DFT results

crystal  system  method  remark  result
gaseous Al(CH2tBu)Cl2  name: dichloro(neopentyl)aluminium  ωB97M-V//ωB97X-D3(BJ)  not checked against measurements  adiabatic electron affinity Eea 0.72 eV; vertical detachment energy of the anion 1.81 eV
gaseous SiMeCl3  name: trichloro(methyl)silane  r2SCAN-D4//ωB97X-D3(BJ)  this method's mean absolute error is over its lab check's limit  adiabatic electron affinity Eea 0.43 eV